Calculated properties

[r2SCAN on HSE06 geometries] diamond cubic Si (Fd-3m), Ge on Si's site next to a vacancy of Si, charge -1, spin 3/2, about C3v symmetry, nucleus: Si with 4 Si at 2.36 to 2.37 Å, 6.54 Å from the atom with the most spin, mean of 3 alike (remark: the ground state is unsure; the isotropic part lacks core polarization): isotropic ²⁹Si hyperfine coupling a = -7.07 MHz, axial ²⁹Si hyperfine coupling b (A∥ = a + 2b) = -1.24 MHz